crystal; space group; functional; result
Au6ZnAl2; #69; r²SCAN; "mean Bader basin volume (Au) 20.8 Å³; mean Bader basin volume (Zn) 10.9 Å³; mean Bader basin volume (Al) 6.0 Å³"
SmRu2B2; #70; r²SCAN; "mean Bader basin volume (Sm) 17.9 Å³; mean Bader basin volume (Ru) 17.6 Å³; mean Bader basin volume (B) 9.9 Å³"
Pt2ZrGe; #63; r²SCAN; "mean Bader basin volume (Pt) 20.4 Å³; mean Bader basin volume (Zr) 13.3 Å³; mean Bader basin volume (Ge) 13.3 Å³"
Ag3Br2Cl3; Cm; r²SCAN+rVV10; "mean Bader basin volume (Ag) 18.2 Å³; mean Bader basin volume (Br) 31.9 Å³; mean Bader basin volume (Cl) 27.4 Å³"
YSc3O6; #11; r²SCAN; "mean Bader basin volume (Y) 11.8 Å³; mean Bader basin volume (Sc) 8.4 Å³; mean Bader basin volume (O) 13.0 Å³"
ScZr2Ti; #59; r²SCAN; "mean Bader basin volume (Sc) 16.7 Å³; mean Bader basin volume (Zr) 27.5 Å³; mean Bader basin volume (Ti) 16.8 Å³"
As2S3; #12; r²SCAN+rVV10; "mean Bader basin volume (As) 16.9 Å³; mean Bader basin volume (S) 25.1 Å³"
Mg3P2; #206; r²SCAN; "mean Bader basin volume (Mg) 6.7 Å³; mean Bader basin volume (P) 44.1 Å³"
Ni6GeSi; #123; r²SCAN; "mean Bader basin volume (Ni) 10.5 Å³; mean Bader basin volume (Ge) 12.2 Å³; mean Bader basin volume (Si) 10.7 Å³"
Er5Mg24; #217; r²SCAN; "mean Bader basin volume (Er) 25.2 Å³; mean Bader basin volume (Mg) 20.3 Å³"
Sc2Rh12Si7; #147; r²SCAN; "mean Bader basin volume (Sc) 11.2 Å³; mean Bader basin volume (Rh) 17.2 Å³; mean Bader basin volume (Si) 10.4 Å³"
VPdPt; #44; r²SCAN; "mean Bader basin volume (V) 9.8 Å³; mean Bader basin volume (Pd) 15.5 Å³; mean Bader basin volume (Pt) 18.0 Å³"